Simulation summary

[GGA-PBE] hexagonal copper(II) sulphide: cell length a = 3.804 angstrom, unit-cell parameter c = 16.49 angstrom; vs experiment: a = 3.8, c = 16.36 Å (covellite)
[GGA-PBE] ordered Sc0.6Al0.4N (space group R-3m), indium substituting for aluminum, substitution level 1/8: cell length a = 3.108 angstrom, unit-cell parameter c = 37.88 angstrom, avg. dopant–NN distance (6 neighbors) = 2.247 angstrom, relative change in volume per atom = 2.399 %
[GGA-PBE] Bi1 S1 Sc3 Se2 Te3, ultrathin sheet: cell length a = 4.029 angstrom, lattice parameter b = 7.094 angstrom, geometric thickness (center to center of the outermost atoms) = 6.931 angstrom
[GGA-PBEsol] I2 Li4 O1, ultrathin sheet: cell length a = 4.014 angstrom, geometric thickness (center to center of the outermost atoms) = 4.737 angstrom
[GGA-PBE] As1 Ga1 In1 N1 (space group P3m1): cell length a = 3.709 angstrom, unit-cell parameter c = 6.624 angstrom
[GGA-PBEsol] In1 N5 Sc3 Y1 (space group Imm2): cell length a = 3.251 angstrom, lattice parameter b = 4.622 angstrom, unit-cell parameter c = 16.14 angstrom, crystallographic density D_x = 5.596 g/cm3, avg. NN distance r_NN = 2.254 angstrom, minimum distance between any two atoms = 2.191 angstrom
[PBE+D3(BJ)] ordered NbWS2.5Se1.5 (space group P3m1): cell length a = 3.270 angstrom, unit-cell parameter c = 24.55 angstrom
[GGA-PBEsol] anti-CdCl2-type dicesium oxide, fluorine substituting for oxygen, 25% F doping, +2% biaxial strain in the (0001) plane: cell length a = 4.207 angstrom, unit-cell parameter c = 26.46 angstrom, avg. dopant–NN distance (6 neighbors) = 2.939 angstrom, relative change in volume per atom = 30.49 %
[r²SCAN] Ag1 As1 Hg1 S3 (space group Cc), lithium substituting for mercury, doped with 25% lithium: cell length a = 6.588 angstrom, lattice parameter b = 11.40 angstrom, unit-cell parameter c = 7.829 angstrom, avg. dopant–NN distance (4 neighbors) = 2.510 angstrom, relative change in volume per atom = -2.993 %
[GGA-PBEsol] ordered Ge0.7Si0.3 (space group R3m): cell length a = 3.966 angstrom, unit-cell parameter c = 48.54 angstrom
[GGA-PBEsol] ordered Sn0.125Si0.375Ge0.5 (space group Cm), gallium substituting for silicon (next to 3 Ge and 1 Si), doped with 8.33% gallium: cell length a = 13.44 angstrom, lattice parameter b = 4.002 angstrom, unit-cell parameter c = 6.983 angstrom, avg. dopant–NN distance (4 neighbors) = 2.455 angstrom, relative change in volume per atom = 0.331 %
[rev-vdW-DF2] ordered W0.5Mo0.5Te2 (space group P-3m1), iron substituting for molybdenum, substitution level 1/6: cell length a = 3.533 angstrom, unit-cell parameter c = 28.12 angstrom, avg. dopant–NN distance (6 neighbors) = 2.621 angstrom, relative change in volume per atom = -0.304 %